According to PBEsol on rescaled r²SCAN geometries, cleavage through a sheet of Ag on Cu sites in the (100) plane of Cu (Fm-3m) (3.92 Ag per nm² or 1 per 4 primitive cells of the plane, neutral cell, cut between atomic planes 1.79 Å apart) (remark: not checked against measurements) has a change in the rigid work of separation per Ag atom (from the pure crystal's) of -0.47 eV, a peak traction (in rigid separation, estimated at r2SCAN's peak opening) of 23.2 GPa and a relative change in the peak traction (from the pure crystal's, estimated at r2SCAN's peak opening) of -6.9 %.